First-principles data

amorphous InGaZnO4 of low density (5.53 g/cm³), O atom (bonded to 1 Ga and 2 Zn; to 2 Ga and 1 Zn without the defect; 3.55 Å from the defect) at interstitial H (charge -1; as a hydroxyl; nearest metals Zn at 2.3 Å, In at 2.6 Å, Zn at 2.9 Å, In at 2.9 Å and Ga at 2.9 Å) | LAK on r2SCAN geometries (remark: such values missed their lab check; a learned potential made the glass; metals trap two of the electrons, and in HSE06 such forms are almost never as stable as charge +1) | quadrupole coupling C_Q of ¹⁷O -4.21 MHz